Simulation summary

Crystal & Space group & Case & Method & Remark & Work function Φ [eV] \\
\hline
ZrPdSi & P-62m & (10-10) surface, 17.1 Å film & r2SCAN+SOC & - & 3.2 \\
orthorhombic Al$_4$Ni$_2$HfY & Amm2 & (010) surface, 6.1 Å thick layer & DFT-r2SCAN & - & 4.2 \\
Sn$_4$TeS$_7$ & - & neutral S vacancy (V$_{\mathrm{S}}$) (site 3 of 3) in a sheet, 36-site supercell & SCAN+rVV10 & doubtful & 5.1 \\
tetragonal Sc$_5$SiS$_4$ & I4/m & (110) surface, 5.8 Å thick layer & DFT-HSE06 & - & 2.7 \\
cubic HgYb & Pm$\bar{3}$m & (110) surface, 13.0 Å thick layer & DFT-PBEsol & - & 3.4 \\
Mo3Re2S10 & Cm & sheet, 2 layers & rVV10 & - & 4.6 \\
InZnLaCa & - & (110)-oriented slab, roughly 8 Å in thickness, outermost Ca sites occupied by Sr & DFT-PBEsol & - & 3.2 \\
Sn$_4$TiS$_5$Se$_5$ & - & Bi atom occupying a S lattice site (Bi$_{\mathrm{S}}$) (site 1 of 5) in a sheet, 1 out of 10 & r2SCAN+rVV10 & doubtful & 5.0 \\
orthorhombic Ga$_2$NiCa & Cmcm & (001) surface, 17.2 Å thick layer & DFT-HSE06 & - & 4.0 \\
monoclinic GaNi$_8$Pt$_2$ & C2/m & (001) surface, 10.9 Å thick layer & DFT-r2SCAN & - & 4.7 \\
monoclinic BiNbZr$_3$ & C2/m & (001) surface, 11.0 Å thick layer & DFT-r2SCAN & - & 4.1 \\
Zr4TaC4 & I4/m & (100) surface, 14.5 Å film & DFT-PBEsol & - & 3.4 \\
Pt4Ni4Ga & - & (100) film, about 8 Å thick (on the ordered crystal's own axes), with Fe for the outermost Ni & DFT-r2SCAN & - & 4.4 \\
monoclinic PtSnTaS$_6$ & Cm & 2D slab, layer count 1 & DFT-HSE06 & doubtful & 5.3 \\
monoclinic AlAg$_2$Te$_3$ & Cc & (010) surface, 19.9 Å thick layer & r2SCAN+SOC & - & 5.5 \\
Al$_3$Pt$_2$Rh & - & (110)-oriented slab, roughly 8 Å in thickness, outermost Al sites occupied by Ti & DFT-PBEsol & - & 4.4 \\
hexagonal NiZrGe & P6$_3$mc & (10$\bar{1}$0) surface, 10.6 Å thick layer & DFT (LDA) & - & 4.8 \\
tetragonal Zn$_2$Rh$_3$Mo & P4/mmm & (110) surface, 8.0 Å thick layer & DFT-r2SCAN & - & 4.8 \\
orthorhombic Ir$_3$W & Pmmn & (100) surface, 8.7 Å thick layer & BEEF-vdW & - & 5.5 \\
tetragonal GaIn$_4$Hf$_2$ & P4/mbm & (100) surface, 10.0 Å thick layer & DFT-r2SCAN & - & 3.9 \\
Hf4FeSi & P4/mcc & (101) surface, 6.1 Å film & DFT-HSE06 & - & 3.8 \\
In$_2$Mg$_2$Ca$_3$ & - & (001)-oriented slab, film thickness ~10 Å, plane indexed on the ordered lattice & DFT (LDA) & - & 1.8 \\
AgTiZr & - & (101)-oriented slab, roughly 10 Å in thickness, outermost Ag sites occupied by Au & DFT-HSE06 & doubtful & 3.9 \\
monoclinic Ti$_2$Zr$_2$N$_3$ & C2/m & (001) surface, 15.3 Å thick layer & DFT-PBEsol & - & 3.5 \\